Calculated properties

- W solute at the Σ9 (114)[11̄0] STGB in fcc Rh, substituting for Rh, 0.82 solute atoms per nm²: r²SCAN d_min(W-Rh) 2.55 Å, tungsten solute charge by Bader partitioning 1.18 e, change in grain boundary normal expansion with respect to the clean boundary 0.01 Å